Calculated properties

HSE06 gives a neutral Ni vacancy in NiGaSn [F-43m] (24-atom cell, from the pure elements) (remark: doubtful: it includes the strain energy of another functional's geometry) a defect formation energy of 1.33 eV.

r²SCAN predicts that a (110)-cut slab of Cr<sub>4</sub>Al (~9 Å thick ({310} of the parent cubic lattice), outermost Cr replaced by Mo) has a work function of 3.60 eV.

SevenNet-l3i5 (machine-learned potential) gives a Cl-on-C substitution (ClC) in AgBC<sub>4</sub>N<sub>4</sub> [P-43m] (1 in every 12 substituted) a substitution energy of 2.69 eV.

r²SCAN gives the (001) surface of ZnO2 [Pa-3] (7.3 Å film) an electron affinity of 3.03 eV.

r²SCAN predicts that a (010)-oriented GdO<sub>2</sub> surface [C2/m] (3.9 Å thick film) has a net moment of 2.33 μB/atom.

vdW-DF-C09 gives a neutral W-on-Y antisite in YWO4 [Cmmm] (24-atom cell, from the pure elements) (remark: doubtful: it includes the strain energy of another functional's geometry) a defect formation energy of 5.67 eV.

PBEsol predicts that a (10-10)-oriented HfZr<sub>2</sub>C<sub>3</sub> surface [P-3m1] (14.2 Å thick film) has a work function of 3.62 eV.

r2SCAN+D3(BJ)+SOC predicts that a Te-on-Sb substitution (TeSb) (site 1 of 3) in Al<sub>8</sub>P<sub>2</sub>As<sub>3</sub>Sb<sub>3</sub> [Cm] (1 in every 12 substituted) (remark: doubtful: it includes the strain energy of another functional's geometry) has a substitution energy of 0.31 eV.

PBEsol gives a neutral missing Si atom (VSi) (next to 3 Ge, 2 Mo, 2 Si and 3 W) in W<sub>2</sub>MoGe<sub>3</sub>Si<sub>3</sub> [Cm] (27-atom cell, μ<sub>i</sub> = μ<sub>i</sub>(pure element)) a defect formation energy of 2.51 eV.

r²SCAN gives a (001)-oriented CaIn<sub>2</sub>Ir<sub>4</sub>Sn<sub>4</sub> surface [I-42m] (14.5 Å thick film) a mean distance to the nearest neighbour of 2.673 Å, a distance between the film's outermost nuclei of 13.77 Å and a shortest distance between two atoms of 2.549 Å.

PBEsol predicts that InGaNAs [P3m1] has a density of states within about 0.2 eV of the Fermi level of 0.110 states/eV per atom.

r²SCAN predicts that a Cu-on-Au substitution (CuAu) in PtAuGa<sub>2</sub> [P-3m1] (1 in every 9 substituted) has a density of states within about 0.4 eV of the Fermi level of 0.344 states/eV per atom.

HSE06 predicts that the (11-20) surface of YScAu2Ge2 [P3m1] (8.7 Å film) has an ionization energy of 4.07 eV.

SevenNet-0 (machine-learned potential) gives neutral antisite S on the Se sublattice (SSe) in Y<sub>8</sub>PtSe<sub>3</sub>S<sub>4</sub> [R-3m] (32-atom cell, μ<sub>i</sub> = μ<sub>i</sub>(pure element)) a defect formation energy of -0.36 eV.

v2-sregTM predicts that a (0001) film of Mg4IrCu2 (about 14 Å thick (on the ordered crystal's own axes), with Al for the outermost Mg) has a work function of 4.48 eV.

r²SCAN gives MgGa [P-6m2] a lattice constant a of 3.162 Å, a lattice constant c of 4.462 Å, a density of 4.041 g/cm³, a mean distance to the nearest neighbour of 2.883 Å and a shortest distance between two atoms of 2.883 Å.

HSE06 gives a S-on-As substitution (SAs) in Rb<sub>2</sub>GeAs<sub>2</sub> [Ibam] (1 in every 12 substituted) (remark: doubtful: a label or description may not fit the structure that was computed) a mean distance from the doped site to its 2 nearest neighbours of 2.759 Å.

PBEsol+DMFT predicts that Co<sub>3</sub>AgCu<sub>2</sub> [Pm] has a largest lasting moment of a d shell in the paramagnet of 1.303 μB, a largest instantaneous moment of a d shell of 1.746 μB and a mass enhancement of the quasiparticles of 4.334.

optPBE-vdW gives a (100)-oriented In<sub>4</sub>AlP<sub>4</sub>As surface [I-4m2] (4.1 Å thick film) a calculated band gap of 1.57 eV.

PBEsol gives BaAgCrTe<sub>3</sub> [P2<sub>1</sub>/m] a net moment of 0.50 μB/atom.

r²SCAN gives a (010)-oriented RbInP surface [C2/m] (6.2 Å thick film) an ionization energy of 2.89 eV.

HSE06 gives the (101) surface of Y2ScIn2 [P4/mbm] (7.6 Å film) a density of states within about 0.2 eV of the Fermi level of 0.649 states/eV per atom.

EAM (force field) predicts that Ta<sub>5</sub>WMo<sub>6</sub> [Immm] has a bulk modulus of 230 GPa.

PBEsol predicts that a neutral Hf vacancy in HfZr2TaN4 [P3m1] (32-atom cell, from the pure elements) has a defect formation energy of 2.89 eV.